Computed values

formula	symmetry	case	theory	result
tetragonal Hf5Ru4In	P4/mmm, no. 123	-	DFT-PBEsol	average DOS within approximately ±0.2 eV of the Fermi level 0.352 states/eV per atom
tetragonal Y2ScTe2	P4/mbm, no. 127	-	DFT-r2SCAN	average DOS within approximately ±0.2 eV of the Fermi level 0.813 states/eV per atom
monoclinic Mo4ReS9Te	Cm, no. 8	2D sheet, 2-layer	rVV10	average DOS within approximately ±0.2 eV of the Fermi level 0.482 states/eV per atom; spin polarisation near the Fermi level 3.70 %; largest local spin magnetic moment μ_spin 0.290 μB
orthorhombic ZrNi5B2(100) surface	Immm, no. 71	t_film = 6.7 Å	DFT-PBEsol	average DOS within approximately ±0.2 eV of the Fermi level 0.583 states/eV per atom